{"formula": "α-cristobalite SiO2(101) with 4.9 single silanols per nm²", "case": "band of the Mo-N stretch of NH2 bonded to Mo (mixed with the wag of NH2 bonded to Mo; one mode per cell) at the reacting site after the step O-MoCl4* + NH3 → O-MoCl3(NH2)* + HCl (earlier: MoCl5 binds at O-H and loses Cl as HCl), 1.6 nm² cell", "xc": "PBEsol", "remark": "such values missed their lab check in r2SCAN+rVV10; the product may have lower forms", "harmonic wavenumber [1/cm]": 653}
{"formula": "the reaction SiH2Cl* → SiHCl* + H* on Si-terminated C54-TiSi2(111)", "xc": "harmonic transition-state theory on r²SCAN+rVV10//rev-vdW-DF2", "remark": "the same calculation in rev-vdW-DF2 missed its lab check on barriers", "log10(k_f/s⁻¹) at 200 °C": 10.6, "log10(k_f/s⁻¹) at 300 °C": 10.9, "log10(k_f/s⁻¹) at 400 °C": 11.2, "base-10 logarithm of the per-site reverse rate constant in s⁻¹ at 300 °C and unit coverages": 8.2}
{"formula": "bare Mo(110) surface", "case": "reaction MoOCl4 → MoCl4* + O*, 1.12 nm² cell", "xc": "rev-vdW-DF2//r²SCAN+rVV10", "remark": "not checked against measurements", "ΔE_r for forming the adsorbed products from the non-interacting reactants, with the surface annealed [eV]": -7.28}
{"formula": "2H-WS2", "sg": "#194", "case": "Fe(i) defect", "xc": "r²SCAN+rVV10 with HSE06 band edges", "remark": "a lower state may be missing; such peaks were too low in GaN", "emission peak energy for radiative hole capture in charge state 0 [eV]": 0.72}
{"formula": "unsupported (111) nanosheet of 8 cation layers taken from the cubic P-43m polymorph of ZrO2", "case": "bare, held to its symmetry", "xc": "one-shot HSE06 on r²SCAN+rVV10 orbitals and geometries", "remark": "not checked against measurements; keeps its phase only while its symmetry is held", "E_surf (mean of both faces) [J/m2]": 1.1, "energy difference E − E_m (m: bulk monoclinic P21/c phase) [meV per cation]": 316.4}
{"formula": "CoSi2", "sg": "#225", "case": "freestanding 0.71-nm-thick (100)-oriented thin film, 5 atomic layers, both faces Si-terminated, with 7.1 N atoms/nm² adsorbed in an ordered layer on the top face", "xc": "PBEsol on rescaled r²SCAN geometries", "remark": "this method missed its lab check on elements' work functions", "average work function of the top and bottom surfaces [eV]": 4.87}
{"formula": "amorphous InGaZnO_x (In/Ga/Zn molar ratio 5/1/3)", "case": "O atom (bonded to 2 In, 1 Ga and 1 Zn at 1.85 to 2.37 Å), defect-free, quenched sample 1", "xc": "r²SCAN", "remark": "such values missed their lab check; a learned potential made the glass; the sign means little, as η is near 1", "nuclear quadrupole coupling constant C_Q of ¹⁷O [MHz]": -1.11, "quadrupole asymmetry parameter η": 0.90}
{"formula": "amorphous Al2O3 with 7.2 F per nm²", "case": "reaction AlH* + F* + H2(g) → AlH2* + HF(g) at a top Al atom (originally bonded to 2 O and 2 F), 1.11 nm² cell", "xc": "r²SCAN+rVV10", "remark": "not checked against measurements; a state may be metastable; one patch of a glass that a learned potential made; the surface is metastable, as it has a lower form", "energy of reaction for ligand uptake [eV]": 2.22}
{"formula": "SnF4(001) facet", "case": "reaction Sn* + F* + Sn(acac)2(g) → Sn(acac)* + SnF(acac)(g) at a top Sn atom (originally bonded to 6 F), 1.65 nm² cell", "xc": "RPBE//r²SCAN+rVV10", "remark": "not checked against measurements", "energy of reaction for ligand uptake [eV]": -0.38}
{"formula": "La-doped layered hexagonal GaN (16.7% of cation sites, layers held flat)", "case": "clamped to the wurtzite phase's (0001) plane at -1% biaxial strain, one quasi-random Ga40La8N48 cell", "xc": "r²SCAN+rVV10", "remark": "not checked against measurements", "a-axis length [Å]": 3.280, "c lattice parameter [Å]": 5.698}
{"formula": "amorphous InGaZnO_x (In/Ga/Zn molar ratio 10/1/1)", "case": "In atom (bonded to 6 O at 2.13 to 2.26 Å), defect-free, quenched sample 1", "xc": "LAK on r²SCAN geometries", "remark": "such values missed their lab check, which had only other elements; a learned potential made the glass", "¹¹⁵In NMR quadrupolar coupling parameter C_Q [MHz]": 138}
{"formula": "gaseous CF3CF(CF2)CN", "xc": "ωB97M-V//ωB97X-D3(BJ)", "remark": "not checked against measurements", "adiabatic ionisation potential (AIP) [eV]": 9.13}
{"formula": "trimethyl(pyrrolidino)silane adsorbed on diamond(100)-(2×1), with one H on each dimer atom", "case": "coverage 0.99 per nm², intact", "xc": "rev-vdW-DF2//r²SCAN+rVV10", "remark": "not checked against measurements", "energy of adsorption, negative when adsorption is favorable [eV]": -0.55}
{"formula": "RuSi", "sg": "Pm-3m", "case": "W on Ru's site", "xc": "LAK + defect scattering theory", "remark": "not checked against measurements; may not be converged with the cell's size", "residual resistivity per atomic percent in the dilute limit [μΩ cm per at.%]": 5.01}
{"formula": "dissociation of FeCl2(CO)3⁻ into FeCl(CO)3 and Cl⁻ in the gas phase", "xc": "ωB97M-V//ωB97X-D3(BJ)", "remark": "not checked against measurements; far from the other functionals; a ground state's spin is unsure", "D(0 K) [eV]": 1.96}
{"formula": "amorphous InGaZnO_x (In/Ga/Zn molar ratio 1/4/1)", "case": "O atom (bonded to 1 In and 2 Ga; 3.01 Å from the defect) at an O vacancy (charge 0; the missing O was bonded to 1 In and 2 Ga; nearest metals Ga at 1.3 Å, Ga at 1.7 Å, In at 2.5 Å, Ga at 3.1 Å and Ga at 3.4 Å)", "xc": "HSE06 on r²SCAN geometries", "remark": "such values missed their lab check; a learned potential made the glass", "nuclear quadrupole coupling constant C_Q of ¹⁷O [MHz]": 4.88}
{"formula": "molybdenite (MoS2)", "sg": "#194", "case": "H(S) defect", "xc": "DD-RSH-CAM", "remark": "this charge state isn't settled", "minimum H–Mo interatomic distance in charge state +1 [Å]": 2.06, "Δr(H) from the lattice site, q = +1 [Å]": 0.51, "minimum H–Mo interatomic distance in charge state 0 [Å]": 2.03, "Δr(H) from the lattice site, q = 0 [Å]": 0.57, "minimum H–Mo interatomic distance in charge state -1 [Å]": 1.99, "Δr(H) from the lattice site, q = -1 [Å]": 0.63}
{"formula": "ring-opening step cyclo[CCH(O)CHCHCH]* -> CCHCHCHCHO* on the Rh(211) surface", "xc": "optB88-vdW//rev-vdW-DF2", "remark": "not checked against measurements", "ΔE_r (each adsorbed species calculated separately) [eV]": -0.91}
{"formula": "gaseous RhCp(C2Me2)", "case": "name: (2-butyne)(cyclopentadienyl)rhodium", "xc": "B2GP-PLYP-D3(BJ)//ωB97X-D3(BJ)", "remark": "not checked against measurements", "VIE [eV]": 7.68, "adiabatic ionisation potential (AIP) [eV]": 7.00, "vertical electron affinity [eV]": 0.17, "EA (adiabatic) [eV]": 0.47, "vertical photodetachment energy of the anion [eV]": 0.76}
{"formula": "non-crystalline InGaZnO4 formed by cooling at 270 kelvin per picosecond", "case": "In atom (bonded to 5 O; 3.22 Å from the defect) at an O vacancy holding one H (charge -1; as H on metal; the missing O was bonded to 2 In and 1 Ga; nearest metals Zn at 1.5 Å, In at 1.9 Å, Zn at 2.1 Å, Zn at 2.6 Å and Ga at 3.0 Å)", "xc": "r²SCAN", "remark": "such values missed their lab check, which had only other elements; a learned potential made the glass; metals trap two of the electrons, and in HSE06 such forms are almost never as stable as charge +1; includes a lasting rearrangement of the glass", "¹¹⁵In NMR quadrupolar coupling parameter C_Q [MHz]": 174, "quadrupole asymmetry parameter η": 0.45}
{"formula": "amorphous InGaZnO_x (In/Ga/Zn molar ratio 2/1/1)", "case": "In atom (bonded to 6 O; 2.96 Å from the defect) at interstitial H (charge +1; as a hydroxyl; nearest metals Ga at 2.3 Å, In at 2.4 Å, Ga at 2.5 Å, Ga at 2.8 Å and In at 3.0 Å)", "xc": "HSE06 on r²SCAN geometries", "remark": "such values missed their lab check, which had only other elements; a learned potential made the glass", "¹¹⁵In NMR quadrupolar coupling parameter C_Q [MHz]": -88}
{"formula": "an N dangling bond (backed by two Si) near the interface of Si3N4 on Si(001)", "case": "3.3 Å into the amorphous Si3N4 from interface 1, total charge 0, reaction: N-H + H′2 → N-H′ + HH′", "xc": "HSE06", "remark": "one path at one site in one model; not checked against measurements", "E_rel of the initial state (ref. charge-neutral passivated site alone and free H2) [eV]": 0.53, "transition-state energy relative to the isolated neutral passivated site and gas-phase H2 [eV]": 3.52, "final-state energy minus the summed energies of the separate neutral passivated site and gas-phase H2 molecule [eV]": 0.28}
{"formula": "near-interfacial V_O defect with one N atom added, a-HfO2 on a-InGaZn4O7", "case": "0.9 Å into the amorphous InGaZn4O7 from interface 2", "xc": "r²SCAN", "remark": "one site in one model; the glass itself may hold the carrier; includes a wider rearrangement of the stack; the same calculation in HSE06 missed its lab check", "Fermi level above the amorphous InGaZn4O7 VBM at which charge states +4 and -1 have equal formation energy [eV]": 1.17}
{"formula": "tetragonal (P42/nmc) ZrO2 co-doped with Ga on 6.25% and Sc on 6.25% of the cation sites, with compensating vacancies on 3.12% of the O sites", "case": "stress-free, one quasi-random Zr28Ga2Sc2O62 cell", "xc": "LDA", "remark": "the same calculation in r2SCAN+rVV10 missed its lab check; the polar phase is strongly distorted", "ΔE vs. Pca2_1 [meV per formula unit]": -55.6}